{"compound": "Si–C bond cleavage by aqueous F⁻ in the low-k organosilicate cluster model SiF3-CH3", "system": "no further explicit waters, etchant at 1 mol/L, associative path", "method": "LC-ωPBE-D3(BJ)/SMD//B3LYP-D4", "remark": "this method missed its lab check; the change with temperature is unreliable; rough, as its top isn't a saddle; B3LYP-D4 and ωB97M-V disagree, so the saddle may be misplaced; with so few waters the separated reactants lie too high, so the etchant seems too reactive", "decadic logarithm of the Eyring–Polanyi rate per bond in s⁻¹ at 80 °C with etchant at 1 mol dm⁻³": -26.1}
{"compound": "Si-N cleavage reaction in silicon nitride wet etching by aqueous OH⁻ (model cluster Si(NHSiH3)(NH2)2-NH2)", "system": "plus 3 explicit H2O, etchant conc. 1 M, proceeding associatively", "method": "r2SCAN-D4/SMD//B3LYP-D4", "remark": "this method missed its lab check; the change with temperature is unreliable; ωB97M-V's Si-N barriers are far below those from measured etch rates", "decadic logarithm of the Eyring–Polanyi rate per bond in s⁻¹ at 80 °C with etchant at 1 mol dm⁻³": 2.6}
{"compound": "rupture of the Si–N linkage of Si(NHSiH3)(OH)2–NHSiH3 (a molecular model of silicon nitride) by HF and H3O⁺ acting together in water", "system": "3 additional explicit water molecules, 1 M preassociated etchant, associative pathway", "method": "PBE0-D3(BJ)/SMD//B3LYP-D4", "remark": "this method missed its lab check; the change with temperature is unreliable; rough, as its top isn't a saddle; ωB97M-V's Si-N barriers are far below those from measured etch rates", "log10 of the pseudo-first-order Eyring rate constant per bond in s⁻¹ at 80 °C and 1 mol/L preassociated etchant": 6.4}
{"compound": "aqueous cleavage of the Ti-N bond of Ti(NH2)3-NHTi(NH2)3 (a cluster model of a nitrogen-rich nitride of Ti) by HCl", "system": "1 M pre-complexed etchant, +3 explicit H2O, direct reaction, no adduct formed", "method": "PBE0-D3(BJ)/SMD//B3LYP-D4", "remark": "this method missed its lab check; the change with temperature is unreliable; the metal has fewer neighbors than in many solids, so may react far more easily than its film; the metal may hold too few waters; ωB97M-V's barriers on metals are below measured ones; forms with a further bridge, which can be much lower, were left out", "log10 of the pseudo-first-order Eyring rate constant per bond in s⁻¹ at 80 °C and 1 mol/L preassociated etchant": 5.4}